First-principles data

Q: What does r2SCAN+rVV10 shifted to the HSE06 gap give for Cd4MnTe4Se [#82]?
A: The n(0) is 2.62, the electronic dielectric constant is 6.84, the 589 nm refractive index is 2.98, the Δn (long-wavelength limit) is 0.006, the birefringence Δn at 589 nm is 0.022 and the direct absorption edge (α = 1 μm⁻¹) is 1.88 eV.

Task: estimate the r2SCAN+rVV10 shifted to the HSE06 gap result for Ra2PoBr2 [#164].
Answer: n(0) 2.08, electronic dielectric constant 4.31, 589 nm refractive index 2.19, Δn (long-wavelength limit) 0.040, birefringence Δn at 589 nm 0.060 and Vd 12